DFT results

| Compound | Space group | System | Functional | Remark | Result |
|---|---|---|---|---|---|
| tin vanadium sulfide SnVS<sub>4</sub> | P2/m, #10 | - | BEEF-vdW | doubtful: it relaxed to a cell whose proportions differ from the given one's by over 8% | volume per atom 22.7 Å³/atom |
| CaSnSeO6 | P312 | - | SevenNet-0+D3(BJ) (machine-learned potential) | - | E<sub>form</sub> -1.67 eV atom⁻¹ |
| In<sub>4</sub>GaP<sub>4</sub>As | I-4m2, #119 | under 1 GPa pressure | PET-OMAD-S (machine-learned potential) | - | frequency of the lowest Γ-point optical mode (negative values denote imaginary frequencies) 45.43 1/cm |
| rubidium rhodium telluride RbRhTe<sub>2</sub> | R-3m, #166 | at the lattice parameters of KRhTe<sub>2</sub> | r2SCAN meta-GGA | - | frequency of the lowest Γ-point optical mode (negative values denote imaginary frequencies) 74.60 1/cm |
| silver gold selenide AgAuSe<sub>2</sub> | C2/m, #12 | at the lattice parameters of AgAuS<sub>2</sub> | HSE06 hybrid DFT | - | calculated E<sub>gap</sub> 0.00 eV |
| ZrFeNiSi2 | I-4m2 | - | r2SCAN+rVV10 | - | volume per atom 13.4 Å³/atom |
| Cs<sub>4</sub>Li<sub>4</sub>PoTe<sub>3</sub> | I4mm, #107 | - | r2SCAN meta-GGA | - | E<sub>form</sub> -1.23 eV atom⁻¹ |
| Ga<sub>5</sub>BP<sub>6</sub> | Pmm2, #25 | - | GFN1-xTB (tight binding) | - | elastic-constant Debye temperature T<sub>D</sub> 400.7 K |
| AlB<sub>4</sub>N<sub>3</sub>P<sub>2</sub> | Cm, #8 | - | vdW-DF-cx | doubtful: it includes the strain energy of another functional's geometry | E<sub>form</sub> -0.55 eV atom⁻¹ |
| calcium oxide CaO<sub>3</sub> | Aea2, #41 | - | mBJ | - | directional harmonic mean hole mass ⟨1/m<sub>h</sub>*⟩⁻¹ 2.646 m_0 |
| chromium ruthenium silicide CrRu<sub>2</sub>Si | R-3m, #166 | - | GGA-PBEsol | - | maximum phonon frequency at Γ (simulation cell) 334.1 1/cm; highest spin magnetic moment among all atomic sites 2.076 μ_B |
| Cd<sub>4</sub>ZnSTe<sub>4</sub> | R3m, #160 | - | PET-MAD-S 1.6 (machine-learned potential) | - | B<sub>0</sub> 42 GPa |